Simulation summary

HgF2 (space group Fm-3m) / HLE17 / computed band gap: 2.56 eV
Mg4RhCu3 (space group No. 123) / HSE / density of states within about 0.2 eV of the Fermi level: 0.369 states/eV per atom
ZrVW4 (space group No. 216) / GGA-PBEsol (remark: without LO-TO splitting) / top optical phonon: 292 cm⁻¹
Ti3Ag (space group Pm-3n), -3% biaxial strain in the (001) plane, other dimensions held / OFR2 / density of states within about 0.2 eV of the Fermi level: 1.073 states/eV per atom / energy relative to the unstrained cell: 33.07 meV/atom / mean in-plane stress, positive in tension: -10.99 GPa
TiV2C2 (space group Immm) / GGA-PBEsol / computed band gap: 0.00 eV
SrMg2S3 (space group P-3m1) / GGA-PBEsol / elastic Debye temperature: 436.2 K
MgZn5CdO7 (space group Cm) / DD-r²SCANH / computed band gap: 2.66 eV
Zn2ScAl3O8 (space group R-3m), on the lattice of Zn2ScGa3O8 / HSE / computed band gap: 5.01 eV
In6WO12 (space group No. 148), +3% biaxial strain in the (0001) plane / r²SCAN+D3(BJ)-ATM / energy relative to the unstrained cell: 17.50 meV/atom / mean in-plane stress, positive in tension: 7.220 GPa
ordered GaSbTe2.5Se0.5 (space group No. 8) / rVV10 (remark: doubtful) / mean electron mass: 0.27 electron masses
Ru2NiAl3 (space group No. 164), at 7.5 GPa / r²SCAN / lowest optical phonon at the zone centre (negative if imaginary): 205.4 cm⁻¹
Ti3Sn2S5Se5 (space group P3m1), at 4 GPa / HSE06+D3(BJ) / computed band gap: 0.00 eV